Calculated properties

At the DFT (LDA) level, N substituting for C (site 2 of 4) in Ta2TiC3 (space group Pmmm) (16.7% N) shows a D(E) averaged from about 0.4 eV below to about 0.4 eV above EF of 0.340 states/eV per atom.
At the DFT (r2SCAN) level, a neutral O interstitial (O_{i}) in alpha-Cr (calculated in a cell of 32 atoms) shows a D(E) averaged from about 0.4 eV below to about 0.4 eV above EF of 0.715 states/eV per atom.